Calculated properties

Q: What does HSE06 give for HfZrTiPd2Ni2As4 (Pm) (remark: doubtful: it includes the strain energy of another functional's geometry)?
A: The mixing energy relative to Zr2TiPd2Ni2As4 and Hf2TiPd2Ni2As4 in the Pm structure is -0.160 meV/atom.